DFT results

At the HSE06 level, the (010) Ag5Ga6Mg surface in #12 (13.2 Å thick film) shows an average DOS within approximately ±0.2 eV of the Fermi level of 0.306 states/eV per atom.
According to HSE03, the (110) AgCu3 surface in #123 (11.4 Å thick film) (remark: doubtful) has an average DOS within approximately ±0.2 eV of the Fermi level of 0.275 states/eV per atom.
According to r2SCAN, Al2Co3Ti in #123 has an average DOS within approximately ±0.2 eV of the Fermi level of 0.387 states/eV per atom, a spin polarisation near the Fermi level of 69.99 % and a maximum site-projected spin moment of 0.705 μ_B.
At the MS-PBEl level, zirconium ditelluride (ZrTe2) in #166 shows an average DOS within approximately ±0.2 eV of the Fermi level of 0.260 states/eV per atom and a mean Fermi speed of 4.613 10⁵ m/s.
According to r2SCAN+SOC, the (110) AgBiMg surface in #216 (21.1 Å thick film) has an average DOS within approximately ±0.2 eV of the Fermi level of 0.132 states/eV per atom.
According to PBEsol, the (11-20) surface of Hf4GaSnN2 in P-6m2 (8.0 Å film) has an average DOS within approximately ±0.2 eV of the Fermi level of 0.458 states/eV per atom.
At the HSE06 level, the (001) surface of TaNb2 in I4/mmm (9.8 Å film) shows an average DOS within approximately ±0.2 eV of the Fermi level of 0.639 states/eV per atom.
According to HSE06, the (11-20) Ni2PdPt surface in #166 (8.0 Å thick film) has an average DOS within approximately ±0.2 eV of the Fermi level of 0.266 states/eV per atom, a spin polarisation near the Fermi level of -24.59 % and a maximum site-projected spin moment of 1.266 μ_B.